Q: What does rev-vdW-DF2 give for the reaction Ir(hfac)(CO)* → Ir(hfac)* + CO* on Ir(100) (hfac: hexafluoroacetylacetonate) (remark: the barrier may be far too high, as the path may not begin at the reactant's lowest pose)?
A: The Ir-C distance in the transition state (breaking bond) is 2.54 Å, the magnitude of the transition state's imaginary frequency (rigid slab) is 86 cm-1, the net Bader charge on the adsorbate in the transition state is -0.87 e and the zero-point correction to the forward barrier is -0.01 eV.